SnHf2S4Se2 (Cm)
functional: rVV10
directionally averaged hole effective mass (harmonic mean): 0.543 m_e
GH: 19.84 GPa
Young's modulus (Voigt–Reuss–Hill average): 50.13 GPa
highest zone-center phonon frequency of the computed cell: 301.3 1/cm
mixing enthalpy with respect to Cm Sn3S4Se2 and Cm Hf3S4Se2: 44.07 meV per atom
ν (Hill average): 0.263

B3P2Sb (Imm2)
functional: GGA-PBEsol
unit-cell parameter a: 3.347 Å
unit cell dimension b: 10.05 Å
c-axis lattice parameter: 4.761 Å
crystal density: 4.480 g/cm3
average nearest-neighbor distance: 1.994 Å

PtAgCaGe2 (I-4m2)
functional: r2SCAN meta-GGA
mean density of states in a window of roughly ±0.2 eV centred on EF: 0.422 states/eV per atom
direction-averaged Drude plasma frequency: 5.394 eV
Drude plasma frequency for light polarized in the basal plane: 5.005 eV
unscreened plasma frequency along c: 6.099 eV
direction-averaged ρλ: 12.85 10⁻¹⁶ Ω m²
in-plane ρ0 × λ (⊥ c): 13.92 10⁻¹⁶ Ω m²

1T-HfS2 (P-3m1), at 1.5 GPa
functional: DFT-LDA
computed E_gap: 0.37 eV
observed: HfS2 (P-3m1) at ambient pressure: band gap = 1.9 eV

LiGaS2 (I-42d)
functional: GGA-PBEsol
E_form: -1.05 eV per atom

InSbGeTe4 (R3m)
functional: DFT-LDA
remark: doubtful: it includes the strain energy of another functional's geometry
E_form: -0.14 eV per atom

Zr3SiS (Cmcm)
functional: r2SCAN meta-GGA
mean density of states in a window of roughly ±0.2 eV centred on EF: 0.413 states/eV per atom

W2V (I4/mmm)
functional: optB88-vdW
lowest optical phonon frequency at Γ (imaginary shown as negative): 158.0 1/cm

Mg2SeTe (I-42d)
functional: DFT-LDA
E_form: -0.99 eV per atom

Sn2LaSb (P4/mmm)
functional: HSE06 hybrid DFT
V/N: 27.5 Å³ per atom

RuCoCaGe2 (I-4m2)
functional: PBEsol+SOC
mean density of states in a window of roughly ±0.2 eV centred on EF: 0.575 states/eV per atom

CsGeSbI6 (P312)
functional: TASK
remark: doubtful
electron band mass: 1.35 m_e